monoclinic Mo8ReS15 (Cm) / r²SCAN+rVV10 / enthalpy of formation -0.8 eV/atom
ilmenite-type ZnSiO3 (R-3) / r2SCAN / shear modulus of elasticity 77 GPa / Young's modulus E 206 GPa
O3-NiO2 / r²SCAN+U+rVV10 / calculated minimum direct band gap 1.81 eV
cubic Sc3Co2Al (Fd-3m) / r2SCAN / V/N 17 Å³/atom